Calculations on HfZrZn₂Al (space group Amm2) with DFT (r2SCAN) yield an E_f of -0.38 eV atom⁻¹.
With DFT (r2SCAN), we obtain for SrGa2(SeO3)4 (space group P-1) an E_f of -1.49 eV atom⁻¹.
Calculations on MnTi₆S₁₂ (space group C2/m) with DFT (r2SCAN) yield an E_f of -1.51 eV atom⁻¹.
Calculations on C₉H₁₇B₁₀NO (space group P-1) with r2SCAN+rVV10 yield an E_f of -0.13 eV atom⁻¹.